Calculated properties

Calculations on a neutral Nb antisite on the Ta site (Nb_Ta) (site 2 of 4) in tantalum niobium tungsten phosphide Ta4NbWP6 in Imm2 (supercell size: 36 atoms) with r2SCAN yield a density of states within about 0.4 eV of the Fermi level of 0.229 states/eV per atom.
With PBEsol, we obtain for Hf3ZnGa3 in C2/m a lowest optical phonon at the zone centre (negative if imaginary) of 53.02 cm⁻¹.
With HISS, we obtain for the (11-20) surface plane of Pd-Cu-In compound Pd2CuIn in P3m1 (7.3 Å thick layer) (remark: doubtful: it includes the strain energy of another functional's geometry) a surface energy of 0.83 J/m2.
Calculations on the Er-V-Ga compound ErV2Ga4 in I4/mmm with v2-sregTM yield a net moment of 0.43 μB/atom.
With PBEsol, we obtain for Ti-site Mo (Mo_Ti) (site 1 of 2) in hafnium titanium niobium nitride HfTi5Nb2N8 in I4/mmm (site fraction 1/10) a substitution energy of 2.97 eV.
With PBEsol, we obtain for the palladium platinum germanide Pd3Pt3Ge8 in P2/m a volume of 17.3 Å³/atom.
Calculations on the Pt-Au compound Pt3Au in Pmmm with r2SCAN+SOC yield a density of states within about 0.2 eV of the Fermi level of 1.168 states/eV per atom and a mean Fermi velocity of 3.109 10⁵ m/s.
Calculations on the (001) surface plane of Ag-Cu compound Ag4Cu in C2/c (6.9 Å thick layer) with r2SCAN yield a mean distance to the nearest neighbour of 2.723 Å, a distance between the film's outermost nuclei of 4.734 Å and a shortest distance between two atoms of 2.595 Å.